DFT results

- Fr₂KBiH₂F₄ (I4/mmm): r2SCAN (remark: without LO-TO splitting) top zone-centre optical mode 1257 cm-1
- Mg₃Te₂S (Cm): rVV10 density 3.303 g/cc, nearest-neighbor distance averaged over all atoms 2.618 angstrom, cell length a 7.785 angstrom, b 13.49 angstrom, c lattice constant 7.363 angstrom, conventional unit-cell parameter β 110.5 degrees
- magnesium scandium oxide Mg₂Sc₆O (Fm3̄m): MACE-MPA-0 (machine-learned potential) bulk modulus B 71 GPa
- GaAl₂P₂Sb (Imm2): TASK hole effective mass (harmonic mean over directions) 0.279 m_e